formula	space group	case	functional	remark	computed Eg [eV]
Fe₅Ir	No. 65	(010) facet, d_slab = 13.0 Å	HSE06	-	0.0
Ti₄FeNi	No. 123	(110) facet, d_slab = 8.4 Å	HSE06	-	0.0
Hf₂TiSiC₄	No. 156	-	HSE06	-	1.6
BeCd₃HgS₅	No. 1	-	GW (G0W0 from PBEsol)	-	2.0
Co₂PdAu₅Ni₆	No. 5	-	HSE06	-	0.0
Ag₃PSe₄	No. 121	-	r2SCAN+D4	-	0.6
Mo₄Cr	No. 87	(110) facet, d_slab = 9.7 Å	PBEsol	-	0.0
Cu₅Al	No. 189	-	vdW-DF3-opt2	-	0.0
UPAs	No. 129	(100) facet, d_slab = 9.5 Å	r2SCAN	-	0.0
NiAu₅In₄	No. 12	(110) facet, d_slab = 11.8 Å	HSE06	-	0.0
Ba₄Sr₃Ca₂	No. 12	-	PBEsol	-	0.0
CsLaPbF₆	No. 150	-	B3LYP	-	6.7
Sc5AuCu4	P4/mmm	(110) surface, 9.2 Å film	HSE06	-	0.0
FeCoPt	P-6m2	(11-20) surface, 4.1 Å film	PBEsol	-	0.0
InSn₃	No. 194	-	HSE06	-	0.0
MoCu	P4/mmm	(110) surface, 7.2 Å film	HISS	-	0.0
Sr2NF	Fd-3m	(001) surface, 10.6 Å film	HSE06	-	1.6
Li₄CuNCl₂	No. 71	(010) facet, d_slab = 14.7 Å	WC	doubtful: the gap is so narrow that the bands may be crossed or inverted	0.0
ZrPdSn	No. 194	(112̄0) facet, d_slab = 9.3 Å	vdW-DF	-	0.0
InGaAl₄P₂Sb₄	No. 8	-	HSE06	-	1.4
Au₈InSn₂	No. 12	(100) facet, d_slab = 7.4 Å	HSE06	-	0.0
ZrNi2In5	I4/mmm	-	r2SCAN	-	0.0
Sr₂AsCl	No. 166	(101̄0) facet, d_slab = 7.7 Å	HISS	-	0.0
La₆CO₅	No. 12	(010) facet, d_slab = 16.4 Å	HISS	-	0.0
Rh2Cu5	C2/c	-	PBEsol	-	0.0
Ba₄AsBr₅	No. 71	(100) facet, d_slab = 4.9 Å	r2SCAN	-	2.1
Cr₂Rh₅	-	(001) slab, thickness ≈ 10 Å, indexed as {11-23} in the underlying hexagonal cell, Ir substituted for the outermost Rh	N12	-	0.0
ScVSb	Pnma	-	HISS	-	0.0
InGa4P5	R3m	-	HISS	-	2.3
CsLaTe₂	No. 166	(112̄0) facet, d_slab = 11.7 Å	HSEsol	-	2.0
Ag₂HgGeS₂Te₂	No. 42	-	r2SCAN	-	0.0
LiSrBi	No. 62	(100) facet, d_slab = 4.0 Å	PBEsol	doubtful: the cells may differ in a second way, such as a distortion that only some of them made, so their differences needn't come from the stated change	0.8